First-principles data

GGA-PBEsol predicts that a single Si adatom on monolayer 1T-PtSe2 (remark: not checked against measurements; the adatom is metastable, as it's lower once it enters or rearranges the surface) has an energy of adsorption from the free atom (negative for stable adsorption) of -3.244 eV. r2SCAN+rVV10 predicts that a lone Pt atom adsorbed on Cu(100) with both in-plane lattice constants expanded by 3% (remark: this method missed its lab check on metal adatoms) has an energy of adsorption from the free atom (negative for stable adsorption) of -5.502 eV. RPBE predicts that an individual Si atom on an uncovered RuAl(110) substrate (remark: not checked against measurements) has an energy of adsorption from the free atom (negative for stable adsorption) of -5.178 eV. HSE06+D3(BJ)//r2SCAN+rVV10 gives an isolated W adatom on H-terminated Si(100)-(2×1) (one H per dimer atom) (remark: the same calculation in r2SCAN+rVV10 missed its lab check on metal adatoms; the adatom is metastable, as it's lower once it enters or rearranges the surface; it lies within the top layers, so is no ordinary adatom; it has partly or wholly broken a bond of the surface) an energy of adsorption from the free atom (negative for stable adsorption) of -3.635 eV.